Calculated properties

Calculations on Hf2GeSiO8 (I-4) with MS2 yield a hole eff. mass (directional harmonic avg.) of 1.454 m_0.
With PBE, we obtain for Na2LiS3 (Amm2) (pressure: 4.5 GPa) a unit-cell edge length a of 5.049 Å, a lattice constant b of 12.45 Å, a c lattice constant of 7.136 Å, a density ρ of 2.208 g/cm3, a ⟨d_NN⟩ of 2.420 Å and a distance from sulfur to the closest atom in its first coordination shell of 2.090 Å.